formula & case & method & shortest hydrogen–carbon distance, from the molecule to an inhibitor [Å] & precursor Ru height relative to the top of the undisturbed layer (highest heavy atom) [Å] & sum of the Bader net atomic charges over the adsorbed molecule [e] \\
\hline
clean (111) surface of copper & bis(ethylcyclopentadienyl)ruthenium adsorbed on a full inhibitor layer of aniline (bound by aniline → C6H6N* + ½ H2; 5.4 per nm²), less one molecule per cell,, 1.48 nm² cell & r2SCAN+rVV10 & 2.58 & 3.2 & 0.01 \\